Q: What does r2SCAN meta-GGA give for CsLiZn3O4 (space group Cm)?
A: The calculated band gap is 2.4 eV.

Task: estimate the r2SCAN meta-GGA result for the (121) face of NdCo2Ga5 (space group Immm) (no spin).
Answer: work function 4.2 eV